Relaxed structures from a DFT study of Zn on Al's site next to Zr on Al's site in AlN (P63mc)

They can include metastable forms and reference structures, such as a clean host or a free molecule. Learned potentials proposed many of the starting structures, and made any amorphous part.

A periodic cell (Al148N150ZnZr, charge +1, net moment 1 μB), relaxed in DD-r2SCAN (23.6% exact exchange):
300
Lattice="15.468 0 0 -7.734 13.3956 0 0 0 14.8518" pbc="T T T"
Al -0.001 1.787 0
Al 3.09 1.786 0.001
Al 6.185 1.779 0.004
Al 9.28 1.778 0.003
Al 12.375 1.784 0.001
Al -1.545 4.464 0
Al 1.544 4.464 0.001
Al 4.632 4.461 0.006
Al 7.732 4.459 0.02
Al 10.831 4.456 0.006
Al 0 7.146 0
Al 3.085 7.147 0.004
Al 6.18 7.147 0.019
Al 9.278 7.144 0.015
Al -3.084 7.15 0.003
Al -4.631 9.83 0.003
Al -1.544 9.826 0
Al 1.544 9.825 0.001
Al 4.632 9.828 0.003
Al 7.727 9.833 0.006
Al -6.188 12.506 0
Al -3.093 12.503 0
Al -0.001 12.501 0.001
Al 3.091 12.502 0
Al 6.185 12.506 0.001
N -0.001 1.787 1.891
N 3.091 1.786 1.891
N 6.186 1.781 1.891
N 9.28 1.781 1.89
N 12.374 1.786 1.89
N -1.547 4.465 1.889
N 1.545 4.465 1.891
N 4.634 4.463 1.893
N 7.733 4.471 1.919
N 10.832 4.464 1.891
N -3.091 7.146 1.889
N -0.001 7.146 1.888
N 3.088 7.147 1.891
N 6.19 7.142 1.919
N 9.277 7.143 1.914
N -4.638 9.826 1.889
N -1.547 9.825 1.889
N 1.545 9.825 1.891
N 4.635 9.827 1.89
N 7.734 9.829 1.891
N -6.188 12.505 1.889
N -3.094 12.502 1.888
N -0.001 12.502 1.891
N 3.091 12.502 1.889
N 6.186 12.504 1.89
Al 1.545 0.894 2.475
Al 4.636 0.89 2.473
Al 7.733 0.889 2.474
Al 10.83 0.89 2.473
Al 13.921 0.894 2.474
Al -0.001 3.571 2.475
Al 3.086 3.569 2.477
Al 6.174 3.563 2.468
Al 9.291 3.562 2.467
Al 12.38 3.569 2.475
Al -1.542 6.25 2.472
Al 4.625 6.246 2.468
Al 10.84 6.248 2.469
Al 1.541 6.25 2.473
Al 7.734 6.253 2.506
Al -3.09 8.934 2.472
Al -0.001 8.931 2.474
Al 3.088 8.933 2.474
Al 6.182 8.946 2.467
Al 9.283 8.945 2.469
Al -4.64 11.616 2.471
Al -1.547 11.61 2.474
Al 1.545 11.61 2.474
Al 4.638 11.614 2.473
Al 7.733 11.618 2.475
N 1.545 0.894 4.366
N 4.634 0.891 4.361
N 7.733 0.891 4.366
N 10.832 0.89 4.362
N 13.922 0.894 4.365
N -0.001 3.571 4.366
N 3.089 3.571 4.369
N 6.171 3.559 4.356
N 9.295 3.558 4.354
N 12.378 3.57 4.366
N -1.541 6.248 4.36
N 1.541 6.249 4.361
N 4.621 6.245 4.356
N 10.846 6.246 4.357
N -3.092 8.933 4.362
N -0.001 8.931 4.364
N 3.091 8.932 4.366
N 6.181 8.951 4.354
N 9.285 8.951 4.357
N -4.641 11.618 4.359
N -1.548 11.61 4.364
N 1.546 11.61 4.364
N 4.639 11.616 4.362
N 7.733 11.615 4.366
N 7.736 6.254 4.458
Al -0.001 1.787 4.949
Al 3.09 1.784 4.95
Al 6.18 1.77 4.945
Al 9.287 1.769 4.946
Al 12.376 1.783 4.948
Al 7.734 4.404 4.898
Al -1.544 4.465 4.95
Al 1.542 4.465 4.95
Al 4.632 4.461 4.946
Al 10.835 4.459 4.942
Al -3.073 7.149 4.943
Al 0 7.146 4.947
Al 3.075 7.148 4.945
Al 6.133 7.176 4.898
Al 9.337 7.178 4.91
Al -4.627 9.84 4.943
Al -1.543 9.826 4.949
Al 1.542 9.826 4.949
Al 4.628 9.838 4.946
Al 7.732 9.834 4.942
Al -6.187 12.507 4.95
Al -3.093 12.503 4.947
Al -0.001 12.499 4.949
Al 3.092 12.503 4.948
Al 6.185 12.507 4.948
N -0.001 1.787 6.841
N 3.093 1.786 6.842
N 6.175 1.751 6.836
N 9.291 1.751 6.837
N 12.374 1.783 6.84
N 7.733 4.302 6.794
N -1.546 4.466 6.843
N 1.545 4.466 6.842
N 4.645 4.469 6.846
N 10.822 4.462 6.837
N 0.002 7.149 6.837
N -3.05 7.155 6.831
N 3.057 7.153 6.836
N 6.044 7.226 6.794
N 9.428 7.23 6.814
N -1.54 9.828 6.839
N 1.541 9.828 6.839
N 7.727 9.822 6.837
N -4.61 9.858 6.831
N 4.614 9.852 6.837
N -6.187 12.504 6.842
N -3.09 12.504 6.837
N 0 12.497 6.839
N 3.09 12.501 6.838
N 6.183 12.505 6.84
Al 1.543 0.895 7.427
Al 4.63 0.879 7.429
Al 7.733 0.877 7.425
Al 10.837 0.878 7.428
Al 13.923 0.895 7.426
Al 6.149 3.505 7.435
Al 9.317 3.506 7.432
Al 0 3.569 7.427
Al 3.084 3.568 7.428
Al 12.383 3.564 7.428
Zr 7.729 6.25 7.364
Al 10.919 6.245 7.433
Al -1.525 6.251 7.43
Al 1.529 6.251 7.429
Al 4.562 6.254 7.435
Al -3.08 8.939 7.425
Al 0 8.932 7.425
Al 3.078 8.939 7.425
Al 6.147 8.996 7.432
Al 9.32 9.015 7.433
Al -4.63 11.63 7.43
Al -1.546 11.61 7.425
Al 1.545 11.609 7.425
Al 4.631 11.627 7.428
Al 7.73 11.623 7.428
N 1.545 0.896 9.317
N 4.637 0.893 9.318
N 7.733 0.891 9.318
N 10.828 0.89 9.319
N 13.921 0.894 9.315
N 0.001 3.571 9.317
N 3.092 3.572 9.318
N 6.177 3.554 9.32
N 9.278 3.566 9.319
N 12.382 3.555 9.317
N 1.545 6.25 9.318
N 10.931 6.191 9.304
N -1.525 6.25 9.319
N 4.618 6.253 9.32
N -3.092 8.932 9.318
N 0.001 8.931 9.317
N 3.09 8.932 9.318
N 6.18 8.933 9.319
N 9.28 9.052 9.304
N -4.631 11.631 9.319
N -1.546 11.611 9.317
N 1.546 11.61 9.316
N 4.637 11.613 9.319
N 7.722 11.627 9.317
N 7.64 6.198 9.399
Zn 9.325 7.171 9.797
Al -0.001 1.786 9.901
Al 3.091 1.785 9.903
Al 6.181 1.77 9.91
Al 9.282 1.773 9.909
Al 12.378 1.778 9.903
Al 7.722 4.412 9.946
Al 10.842 4.447 9.906
Al -1.544 4.463 9.9
Al 1.544 4.465 9.903
Al 4.633 4.462 9.909
Al -3.067 7.145 9.905
Al 0.006 7.147 9.905
Al 3.075 7.149 9.91
Al 6.135 7.162 9.946
Al -4.627 9.848 9.905
Al -1.544 9.826 9.901
Al 1.543 9.827 9.902
Al 4.629 9.832 9.909
Al 7.724 9.847 9.906
Al -6.189 12.507 9.9
Al -3.089 12.508 9.905
Al 0 12.499 9.902
Al 3.09 12.501 9.905
Al 6.181 12.511 9.903
N -0.002 1.786 11.792
N 3.093 1.786 11.793
N 6.185 1.781 11.799
N 9.28 1.784 11.798
N 12.373 1.781 11.794
N 7.727 4.444 11.82
N -1.548 4.465 11.793
N 1.546 4.466 11.793
N 4.64 4.466 11.801
N 10.827 4.453 11.8
N -3.084 7.146 11.797
N 0.003 7.147 11.795
N 3.087 7.146 11.799
N 6.165 7.15 11.82
N -4.635 9.833 11.797
N -1.547 9.825 11.792
N 1.545 9.825 11.793
N 4.637 9.825 11.798
N 7.723 9.831 11.8
N -6.189 12.503 11.793
N -3.091 12.505 11.795
N 0 12.502 11.793
N 3.091 12.502 11.794
N 6.181 12.506 11.794
N 9.279 7.144 11.996
Al 1.544 0.895 12.377
Al 4.636 0.892 12.381
Al 7.733 0.888 12.381
Al 10.828 0.889 12.38
Al 13.921 0.894 12.379
Al 0 3.571 12.377
Al 3.088 3.57 12.379
Al 6.174 3.556 12.397
Al 9.284 3.561 12.397
Al 12.382 3.561 12.379
Al -1.534 6.249 12.378
Al 1.543 6.25 12.381
Al 4.619 6.249 12.397
Al 7.671 6.216 12.397
Al 10.889 6.216 12.395
Al -3.089 8.934 12.38
Al 0 8.933 12.378
Al 3.088 8.933 12.381
Al 6.178 8.94 12.397
Al 9.28 9.003 12.394
Al -4.637 11.623 12.378
Al -1.546 11.61 12.378
Al 1.545 11.609 12.379
Al 4.637 11.613 12.38
Al 7.727 11.624 12.379
N 1.545 0.894 14.267
N 4.638 0.894 14.27
N 7.732 0.892 14.27
N 10.827 0.893 14.269
N 13.921 0.894 14.268
N -0.001 3.572 14.267
N 3.091 3.572 14.268
N 6.185 3.571 14.284
N 9.279 3.571 14.284
N 12.375 3.571 14.268
N 7.729 6.25 14.284
N -1.547 6.25 14.267
N 1.545 6.25 14.27
N 4.638 6.251 14.284
N 10.826 6.251 14.279
N -3.093 8.932 14.268
N -0.001 8.931 14.267
N 3.091 8.931 14.27
N 6.184 8.93 14.284
N 9.279 8.931 14.279
N -4.642 11.611 14.267
N -1.548 11.61 14.267
N 1.545 11.61 14.268
N 4.639 11.611 14.269
N 7.732 11.612 14.268

A periodic cell (Al148N150ZnZr), relaxed in DD-r2SCAN (23.6% exact exchange):
300
Lattice="15.468 0 0 -7.734 13.3956 0 0 0 14.8518" pbc="T T T"
Al -0.001 1.786 -0.001
Al 3.09 1.785 0
Al 6.185 1.78 0.003
Al 9.28 1.782 0.001
Al 12.375 1.785 -0.001
Al 1.544 4.464 0
Al 4.633 4.462 0.005
Al 7.73 4.464 0.017
Al 10.833 4.461 0.004
Al -3.088 7.146 0
Al 3.086 7.147 0.003
Al 6.183 7.143 0.017
Al -4.637 9.829 0
Al 1.544 9.825 0
Al 4.635 9.826 0.001
Al 7.732 9.832 0.004
Al -0.001 12.501 0
Al 3.092 12.502 -0.001
Al 6.186 12.505 -0.001
N -0.001 1.787 1.891
N 3.092 1.786 1.892
N 6.186 1.781 1.892
N 9.28 1.779 1.89
N 12.375 1.784 1.89
N -1.545 4.464 1.888
N 1.545 4.465 1.892
N 4.634 4.462 1.893
N 7.732 4.465 1.919
N 10.833 4.458 1.892
N -3.084 7.149 1.888
N 0.001 7.146 1.887
N 3.088 7.147 1.892
N 6.185 7.144 1.919
N 9.278 7.144 1.902
N -4.633 9.831 1.888
N -1.544 9.826 1.887
N 1.545 9.825 1.891
N 4.633 9.828 1.89
N 7.729 9.833 1.892
N -6.188 12.506 1.888
N -3.092 12.504 1.887
N 0 12.502 1.891
N 3.091 12.502 1.889
N 6.185 12.505 1.89
Al 1.545 0.894 2.475
Al 4.637 0.891 2.473
Al 7.733 0.89 2.474
Al 10.829 0.891 2.472
Al 13.921 0.894 2.474
Al -0.001 3.572 2.475
Al 3.088 3.57 2.477
Al 6.176 3.564 2.468
Al 9.29 3.562 2.464
Al 12.38 3.569 2.474
Al 4.627 6.247 2.468
Al 10.839 6.249 2.452
Al -1.542 6.25 2.469
Al 1.542 6.251 2.473
Al 7.737 6.254 2.491
Al -3.089 8.934 2.468
Al -0.001 8.931 2.473
Al 3.089 8.933 2.474
Al 6.183 8.945 2.464
Al 9.283 8.943 2.453
Al -4.64 11.615 2.469
Al -1.547 11.61 2.473
Al 1.546 11.61 2.474
Al 4.638 11.614 2.472
Al 7.733 11.617 2.474
N 10.851 6.245 4.341
N 9.286 8.955 4.341
N 1.545 0.895 4.366
N 4.635 0.892 4.362
N 7.733 0.892 4.366
N 10.832 0.89 4.362
N 13.922 0.894 4.365
N 0 3.571 4.366
N 3.09 3.571 4.37
N 6.171 3.56 4.356
N 9.294 3.557 4.351
N 12.381 3.569 4.364
N -1.537 6.247 4.357
N 1.543 6.249 4.362
N 4.621 6.245 4.356
N 7.738 6.255 4.441
N -3.088 8.934 4.356
N 0.001 8.931 4.363
N 3.091 8.932 4.366
N 6.18 8.951 4.351
N -4.64 11.622 4.357
N -1.547 11.611 4.363
N 1.547 11.61 4.365
N 4.639 11.616 4.362
N 7.733 11.618 4.364
Al 6.181 1.773 4.947
Al 9.287 1.773 4.946
Al 12.376 1.785 4.949
Al 7.736 4.412 4.897
Al -1.544 4.466 4.95
Al 4.634 4.463 4.948
Al 10.835 4.463 4.936
Al -3.074 7.149 4.936
Al 0 7.146 4.948
Al 3.078 7.147 4.947
Al 6.141 7.174 4.897
Al 9.339 7.179 4.894
Al -4.628 9.839 4.936
Al -1.544 9.826 4.949
Al 4.631 9.837 4.946
Al 7.734 9.832 4.936
Al -6.186 12.506 4.95
Al -3.093 12.504 4.948
Al 3.093 12.503 4.949
Al 6.186 12.506 4.949
Al -0.001 1.787 4.951
Al 3.091 1.784 4.951
Al 1.543 4.465 4.951
Al 1.543 9.826 4.95
Al -0.001 12.5 4.95
N -0.001 1.787 6.842
N 3.092 1.786 6.843
N 6.176 1.754 6.838
N 9.292 1.752 6.838
N 12.374 1.784 6.84
N 7.734 4.307 6.79
N -1.546 4.466 6.842
N 1.545 4.466 6.843
N 4.645 4.469 6.847
N 10.822 4.462 6.826
N 0.004 7.149 6.837
N -3.044 7.157 6.818
N 3.059 7.152 6.838
N 6.05 7.225 6.79
N 9.441 7.238 6.779
N -1.538 9.829 6.838
N 1.542 9.828 6.84
N 7.727 9.822 6.826
N -4.605 9.861 6.818
N 4.615 9.851 6.838
N -6.187 12.504 6.842
N -3.089 12.505 6.837
N 0 12.498 6.84
N 3.09 12.502 6.84
N 6.184 12.505 6.84
Al 1.543 0.893 7.429
Al 4.631 0.88 7.431
Al 7.733 0.88 7.428
Al 10.837 0.88 7.43
Al 13.922 0.894 7.428
Al 6.156 3.512 7.438
Al 9.317 3.513 7.431
Al -0.002 3.57 7.429
Al 3.086 3.569 7.43
Al 12.378 3.569 7.429
Al -1.529 6.254 7.431
Al 1.53 6.251 7.431
Al 4.572 6.256 7.438
Zr 7.751 6.262 7.375
Al 10.916 6.254 7.431
Al -3.083 8.938 7.422
Al -0.001 8.932 7.427
Al 3.081 8.938 7.428
Al 6.153 8.993 7.431
Al 9.326 9.007 7.431
Al -4.63 11.625 7.431
Al -1.547 11.609 7.427
Al 1.545 11.609 7.427
Al 4.633 11.625 7.43
Al 7.732 11.615 7.429
N 1.544 0.895 9.318
N 4.637 0.891 9.321
N 7.733 0.89 9.32
N 10.827 0.889 9.32
N 13.919 0.893 9.317
N 6.174 3.549 9.323
N -0.001 3.57 9.318
N 3.091 3.571 9.319
N 9.276 3.567 9.318
N 12.379 3.555 9.317
N 10.927 6.193 9.273
N -1.527 6.252 9.319
N 1.542 6.251 9.321
N 4.612 6.253 9.323
N -3.093 8.932 9.314
N 0.001 8.932 9.318
N 3.09 8.932 9.32
N 6.179 8.931 9.318
N 9.279 9.047 9.273
N -4.631 11.628 9.319
N -1.546 11.611 9.318
N 1.546 11.61 9.318
N 4.636 11.612 9.32
N 7.72 11.624 9.317
N 7.616 6.184 9.371
Al -0.003 1.785 9.902
Al 3.09 1.784 9.904
Al 6.181 1.77 9.913
Al 9.281 1.78 9.91
Al 12.376 1.782 9.905
Al 7.72 4.424 9.947
Al -1.55 4.466 9.9
Al 1.542 4.465 9.904
Al 4.635 4.463 9.91
Al 10.837 4.469 9.904
Al -3.089 7.138 9.902
Al 0 7.147 9.907
Al 3.076 7.148 9.913
Al 6.144 7.155 9.947
Al -4.645 9.832 9.902
Al -1.551 9.822 9.901
Al 1.543 9.826 9.904
Al 4.634 9.829 9.91
Al 7.741 9.831 9.904
Al -6.189 12.501 9.9
Al -3.092 12.503 9.907
Al -0.001 12.499 9.904
Al 3.09 12.502 9.907
Al 6.183 12.507 9.905
Zn 9.32 7.168 9.953
N -0.002 1.786 11.793
N 3.092 1.786 11.794
N 6.184 1.782 11.802
N 9.279 1.785 11.799
N 12.373 1.783 11.796
N -1.548 4.464 11.792
N 1.545 4.465 11.794
N 4.639 4.465 11.802
N 7.728 4.451 11.823
N 10.825 4.462 11.801
N -3.094 7.142 11.798
N 0 7.146 11.797
N 3.088 7.145 11.802
N 6.171 7.147 11.823
N -4.643 9.825 11.798
N -1.549 9.823 11.793
N 1.545 9.824 11.794
N 4.638 9.824 11.799
N 7.729 9.824 11.801
N -6.19 12.503 11.792
N -3.093 12.503 11.797
N -0.001 12.502 11.794
N 3.091 12.502 11.796
N 6.183 12.504 11.796
N 9.276 7.143 11.949
Al 1.544 0.892 12.376
Al 4.636 0.89 12.381
Al 7.733 0.891 12.381
Al 10.827 0.892 12.379
Al 13.92 0.893 12.378
Al -0.003 3.572 12.376
Al 3.089 3.57 12.379
Al 6.181 3.566 12.396
Al 9.283 3.572 12.393
Al 12.373 3.572 12.376
Al -1.55 6.251 12.375
Al 1.541 6.25 12.381
Al 4.631 6.25 12.396
Al 7.732 6.251 12.399
Al 10.823 6.252 12.398
Al -3.1 8.928 12.374
Al -0.003 8.931 12.377
Al 3.09 8.932 12.381
Al 6.188 8.934 12.392
Al 9.278 8.928 12.398
Al -4.643 11.608 12.375
Al -1.549 11.608 12.377
Al 1.544 11.609 12.379
Al 4.639 11.611 12.379
Al 7.732 11.61 12.376
N 1.545 0.895 14.267
N 4.637 0.894 14.27
N 7.732 0.891 14.27
N 10.827 0.892 14.269
N 13.921 0.894 14.269
N -0.001 3.571 14.267
N 3.09 3.571 14.269
N 6.182 3.568 14.285
N 9.279 3.571 14.284
N 12.376 3.568 14.268
N -1.544 6.25 14.267
N 1.545 6.25 14.27
N 7.716 6.242 14.301
N 10.84 6.243 14.297
N 4.634 6.251 14.285
N -3.093 8.932 14.268
N 0 8.931 14.267
N 3.09 8.931 14.27
N 6.184 8.931 14.284
N 9.279 8.947 14.297
N -4.641 11.615 14.267
N -1.547 11.61 14.268
N 1.545 11.61 14.269
N 4.638 11.611 14.269
N 7.731 11.615 14.268
Al -1.547 4.465 14.849
Al -0.001 7.145 14.849
Al 9.278 7.144 14.836
Al -1.548 9.824 14.849
Al -6.189 12.504 14.849
Al -3.094 12.503 14.849

A periodic cell (Al148N150ZnZr, charge -1, net moment 1 μB), relaxed in DD-r2SCAN (23.6% exact exchange):
300
Lattice="15.468 0 0 -7.734 13.3956 0 0 0 14.8518" pbc="T T T"
Al -0.001 1.786 0.001
Al 3.091 1.788 0.001
Al 6.181 1.798 -0.001
Al -1.545 4.468 0
Al 1.547 4.463 0.001
Al 4.639 4.465 0
Al 7.728 4.469 0.001
Al -0.013 7.126 -0.001
Al 3.1 7.134 -0.001
Al 6.187 7.138 0.001
Al -6.184 12.503 0
Al -3.116 12.501 -0.001
N 1.53 9.558 1.82
N -0.239 12.621 1.82
N 0.008 1.791 1.892
N 3.088 1.791 1.892
N 6.157 1.828 1.889
N 9.275 1.783 1.899
N 12.41 1.84 1.892
N -1.542 4.468 1.892
N 1.547 4.459 1.892
N 4.638 4.464 1.891
N 7.73 4.47 1.895
N 10.825 4.468 1.894
N -3.099 7.141 1.892
N -0.027 7.093 1.889
N 3.114 7.098 1.889
N 6.189 7.139 1.895
N 9.278 7.143 1.891
N -4.646 9.821 1.892
N -1.55 9.822 1.889
N 4.634 9.821 1.899
N 7.735 9.821 1.894
N -6.183 12.506 1.892
N -3.152 12.506 1.889
N 6.251 12.508 1.892
N 3.334 12.642 1.981
Zr 1.617 11.651 2.179
Al 1.547 0.894 2.474
Al 4.633 0.896 2.471
Al 7.69 0.932 2.481
Al 13.927 0.897 2.471
Al 10.875 0.973 2.504
Al 0 3.573 2.474
Al 3.093 3.572 2.475
Al 6.179 3.588 2.481
Al 9.276 3.574 2.475
Al 12.384 3.595 2.48
Al -1.56 6.237 2.482
Al 1.545 6.244 2.471
Al 4.649 6.237 2.481
Al 7.735 6.252 2.478
Al 10.822 6.252 2.475
Al -3.099 8.928 2.473
Al -0.027 8.865 2.48
Al 3.104 8.874 2.481
Al 6.186 8.926 2.475
Al 9.278 8.926 2.475
Al -4.66 11.606 2.482
Al -1.618 11.619 2.48
Al 4.733 11.612 2.504
Al 7.758 11.608 2.48
N 1.549 0.893 4.368
N 4.639 0.894 4.367
N 7.727 0.905 4.372
N 10.838 0.927 4.395
N 13.925 0.896 4.37
N 0.001 3.575 4.368
N 3.094 3.573 4.368
N 6.185 3.577 4.373
N 9.279 3.578 4.369
N 12.378 3.585 4.374
N 4.643 6.248 4.373
N -1.55 6.252 4.373
N 1.546 6.25 4.367
N 7.735 6.252 4.369
N 10.826 6.254 4.367
N -3.095 8.93 4.366
N -0.005 8.924 4.371
N 3.101 8.919 4.372
N 6.191 8.927 4.369
N 9.282 8.929 4.367
N -4.642 11.607 4.373
N -1.555 11.609 4.371
N 1.553 11.614 4.442
N 4.674 11.602 4.395
N 7.746 11.608 4.374
Al 0.003 1.788 4.949
Al 3.094 1.787 4.95
Al 1.547 4.466 4.95
Al 1.553 9.831 4.944
Al 0.01 12.505 4.944
Al 3.104 12.509 4.938
Al 6.184 1.789 4.955
Al 9.279 1.79 4.958
Al 12.385 1.798 4.964
Al -1.544 4.469 4.956
Al 4.639 4.465 4.956
Al 7.734 4.467 4.952
Al 10.827 4.468 4.951
Al -3.095 7.146 4.952
Al 0 7.143 4.955
Al 3.094 7.141 4.955
Al 6.188 7.144 4.952
Al 9.28 7.145 4.952
Al -4.641 9.822 4.952
Al -1.545 9.825 4.951
Al 4.642 9.821 4.958
Al 7.735 9.823 4.951
Al -6.183 12.504 4.956
Al -3.095 12.504 4.955
Al 6.202 12.506 4.964
N 0.004 1.789 6.84
N 3.093 1.788 6.841
N 6.184 1.789 6.845
N 9.278 1.789 6.85
N -1.544 4.467 6.845
N 1.547 4.465 6.841
N 4.639 4.465 6.845
N 7.733 4.467 6.843
N 10.827 4.468 6.842
N -3.095 7.145 6.842
N -0.001 7.142 6.845
N 3.094 7.14 6.845
N 6.188 7.143 6.843
N 9.28 7.145 6.843
N -4.641 9.823 6.842
N -1.548 9.824 6.845
N 1.547 9.813 6.846
N 4.641 9.82 6.85
N 7.736 9.823 6.842
N -6.185 12.505 6.845
N -3.096 12.504 6.845
N -0.009 12.508 6.846
N 3.106 12.51 6.843
N 12.382 1.793 6.852
N 6.197 12.506 6.852
Al 1.548 0.895 7.427
Al 4.639 0.894 7.426
Al 7.731 0.891 7.428
Al 10.831 0.892 7.425
Al 13.926 0.897 7.428
Al 0.001 3.573 7.427
Al 3.093 3.572 7.427
Al 6.187 3.574 7.427
Al 9.28 3.574 7.426
Al 12.375 3.577 7.428
Al -1.548 6.253 7.426
Al 1.547 6.25 7.426
Al 4.641 6.252 7.427
Al 7.734 6.252 7.427
Al 10.827 6.252 7.428
Al -3.094 8.931 7.425
Al 0.003 8.932 7.428
Al 3.09 8.93 7.428
Al 6.188 8.93 7.426
Al 9.28 8.93 7.428
Al -4.64 11.609 7.426
Al -1.545 11.613 7.428
Al 1.55 11.612 7.403
Al 4.641 11.613 7.425
Al 7.738 11.609 7.428
N 1.547 0.894 9.316
N 4.637 0.895 9.314
N 7.731 0.892 9.319
N 10.829 0.892 9.318
N 13.926 0.897 9.312
N 0.001 3.573 9.316
N 3.093 3.572 9.316
N 6.187 3.574 9.316
N 9.28 3.577 9.312
N 12.373 3.577 9.315
N 1.546 6.248 9.314
N -1.549 6.252 9.315
N 4.641 6.251 9.316
N 7.734 6.252 9.317
N 10.826 6.252 9.317
N -3.097 8.929 9.314
N 0 8.93 9.32
N 3.09 8.929 9.319
N 6.191 8.928 9.312
N 9.28 8.929 9.317
N -4.642 11.608 9.315
N -1.547 11.61 9.32
N 1.547 11.61 9.307
N 4.64 11.612 9.318
N 7.737 11.607 9.315
Al 0 1.787 9.904
Al 3.093 1.786 9.902
Al 6.185 1.786 9.898
Al 9.281 1.788 9.893
Al 12.377 1.787 9.895
Al -1.547 4.465 9.9
Al 1.546 4.465 9.902
Al 4.64 4.466 9.9
Al 7.735 4.465 9.902
Al 10.826 4.465 9.903
Al -3.095 7.144 9.901
Al 0 7.143 9.896
Al 3.093 7.143 9.898
Al 6.187 7.145 9.902
Al 9.28 7.144 9.903
Al -4.642 9.823 9.901
Al -1.55 9.822 9.895
Al 1.547 9.832 9.907
Al 4.642 9.823 9.893
Al 7.732 9.823 9.903
Al -6.188 12.503 9.9
Al -3.096 12.504 9.896
Al 0.007 12.499 9.907
Al 3.088 12.5 9.916
Al 6.189 12.505 9.895
N 0.002 1.788 11.792
N 3.092 1.787 11.792
N 6.18 1.789 11.784
N 9.274 1.796 11.77
N 12.385 1.792 11.774
N -1.545 4.465 11.787
N 1.546 4.464 11.792
N 4.638 4.464 11.788
N 7.732 4.467 11.79
N 10.826 4.465 11.792
N -3.097 7.143 11.79
N -0.002 7.135 11.781
N 3.092 7.137 11.784
N 6.187 7.143 11.79
N 9.279 7.144 11.793
N -4.644 9.822 11.79
N -1.556 9.819 11.779
N 1.544 9.826 11.804
N 4.645 9.814 11.77
N 7.733 9.823 11.792
N -6.187 12.505 11.787
N -3.103 12.507 11.781
N 0.001 12.5 11.804
N 3.085 12.498 11.813
N 6.197 12.51 11.774
Al 1.545 0.893 12.377
Al 4.639 0.893 12.375
Al 7.735 0.903 12.362
Al 10.828 0.911 12.376
Al 13.918 0.892 12.376
Al -0.001 3.572 12.377
Al 3.093 3.572 12.376
Al 6.186 3.573 12.374
Al 9.279 3.57 12.381
Al 12.375 3.57 12.377
Al -1.549 6.248 12.373
Al 10.826 6.249 12.379
Al 1.546 6.251 12.375
Al 4.64 6.25 12.374
Al 7.732 6.251 12.378
Al -3.098 8.929 12.377
Al -0.011 8.922 12.362
Al 3.103 8.927 12.362
Al 6.184 8.93 12.381
Al 9.277 8.931 12.379
Al -4.645 11.61 12.373
Al -1.56 11.605 12.362
Al 1.541 11.607 12.449
Al 4.656 11.602 12.376
Al 7.732 11.612 12.377
N 7.724 0.923 14.241
N 10.831 1.038 14.216
N -0.037 8.891 14.237
N 3.114 8.908 14.241
N 4.767 11.541 14.216
N -1.6 11.598 14.237
N 1.548 0.895 14.268
N 4.636 0.895 14.267
N 13.925 0.896 14.267
N 0.002 3.574 14.268
N 3.093 3.572 14.267
N 6.182 3.58 14.262
N 9.267 3.592 14.271
N 12.385 3.597 14.263
N -1.555 6.245 14.26
N 1.546 6.248 14.267
N 4.644 6.243 14.262
N 7.733 6.251 14.268
N 10.824 6.253 14.268
N -3.104 8.925 14.267
N 6.197 8.91 14.271
N 9.279 8.927 14.268
N -4.65 11.606 14.26
N 7.76 11.608 14.263
N 1.433 11.544 14.361
Al 9.284 1.792 14.847
Al 12.375 1.806 14.848
Al 10.827 4.463 14.848
Al -3.097 7.141 14.85
Al 1.534 9.732 14.813
Al -4.646 9.823 14.85
Al -1.552 9.821 14.841
Al 4.647 9.825 14.847
Al 7.731 9.825 14.848
Al -0.086 12.538 14.813
Zn 3.168 12.546 14.803
Al 6.204 12.494 14.848
Al 9.278 7.143 14.85
